DFT results

crystal; symmetry; case; functional; result
BaSe4Sm2; Pnma; -; r2SCAN+rVV10 and r2SCAN; "electron Fröhlich coupling constant 1.63; electron polaron binding energy 40 meV; electron-polaron mass m_pol 0.69 m0; hole polaron coupling constant (Froehlich alpha) 2.16; binding energy E_pol of a hole polaron 54 meV; average LO phonon energy 24 meV"
CuDyGe; P63mc; electrons in the conduction band; HSE06 hybrid DFT; "thermopower at 900 K for a doping level of 1e+18 cm⁻³ -35 μV K⁻¹; thermopower at 900 K for a doping level of 1e+19 cm⁻³ -36 μV K⁻¹; thermopower at 900 K for a doping level of 1e+20 cm⁻³ -37 μV K⁻¹; thermopower at 900 K for a doping level of 1e+21 cm⁻³ -41 μV K⁻¹"